Task: estimate the DFT (r2SCAN) result for the (110) facet of cubic AlCo2Si (space group Fm-3m) (7.9 Å thin film).
Answer: net spin moment 0.3 μB per atom

Task: estimate the DFT (PBEsol) result for neutral Al(Hf) in tetragonal Al3Ir4Hf (space group P4/mmm) (pure-element reservoirs, 32-atom supercell).
Answer: defect formation energy 0.5 eV

Task: estimate the MS-PBEl result for the (100) facet of tetragonal BiNi2LaSb (space group P4/nmm) (6.8 Å thin film).
Answer: electron work function 3.8 eV

Task: estimate the DFT (PBEsol) result for Cd(Mg) in tetragonal Pt2TiMgSr (space group I-4m2) (1 in every 5 substituted).
Answer: D(E) averaged from about 0.4 eV below to about 0.4 eV above E_F 0.901 states/eV per atom

Task: estimate the PET-OMat-S (machine-learned potential) result for orthorhombic Ru4SiGe (space group Pmn2_1).
Answer: Hill shear modulus 98.00 GPa, aggregate Young's modulus Y (VRH) 259.1 GPa, maximum zone-centre vibrational frequency of the computational cell 348.9 cm^-1, mixing energy relative to Ru2Si and Ru2Ge in the Pnma structure 6.397 meV per atom, Poisson's ratio (Hill) 0.322 and longitudinal wave velocity of the polycrystalline aggregate 6.038 km/s

Task: estimate the vdW-DF2 result for the (11-20) facet of hexagonal Ga5Sr (space group P6/mmm) (9.1 Å thin film).
Answer: electron work function 3.7 eV

Q: What does MACE-MPA-0 (machine-learned potential) give for cubic LiCsSeO4 (space group F-43m)?
A: The longitudinal wave velocity of the polycrystalline aggregate is 3.654 km/s, the polycrystalline transverse sound velocity is 1.955 km/s and the Debye temperature from elastic constants is 238.5 K.

Task: estimate the DFT (PBEsol) result for the (11-20) facet of trigonal Ge3SeTe2 (space group P3m1) (10.2 Å thin film).
Answer: electron affinity (EA) 4.3 eV